Calculated properties

B4 Al0.67Sc0.33N with 8.33% P occupancy of the anion site, fully relaxed Al32Sc16P4N44 supercell, one special quasi-random structure | PBEsol | c-axis longitudinal speed of sound under open-circuit conditions 8.64 km s⁻¹
zinc- and germanium-codoped wurtzite AlN, with 16.7% and 16.7% of cation sites occupied, respectively, fully relaxed Al32Zn8Ge8N48 supercell, one special quasi-random structure | HSE06 | c-axis longitudinal speed of sound under open-circuit conditions 9.59 km s⁻¹